crystal; space group; theory; remark; result
cubic ScPdP; F-43m; RPA@r²SCAN; -; formation enthalpy -1.07 eV per atom
tetragonal SrAu2MgSn; I-4m2; vdW-DF2; -; volume 27.0 Å3/atom
monoclinic ordered Ta0.75Nb0.25Al; Pm; DFT-PBEsol; -; density of states within about 0.2 eV of the Fermi energy 0.497 states/eV per atom
BaSrSi; F-43m; TASK; doubtful; hole eff. mass (directional harmonic avg.) 0.810 m_e